First-principles data

Q: What does r²SCAN shifted to the HSE06 gap give for orthorhombic Na3NbOF6 in P2_12_12_1?
A: The optical absorption edge at 1 μm⁻¹ (direct transitions only) is 7.23 eV, the calculated E_onset − Eg is 0.01 eV, the optical absorption edge at 10 μm⁻¹ (direct transitions only) is 7.23 eV, the α at 589 nm (direct transitions only) is 0.00 per μm and the ideal solar cell efficiency for a 0.5 μm thick absorber with direct absorption only is 0.0 %.

Q: What does DFT-r2SCAN give for tetragonal NaCdScF6 (sodium cadmium scandium fluoride) in P4_2nm?
A: The conduction-band effective mass is 0.69 m_0.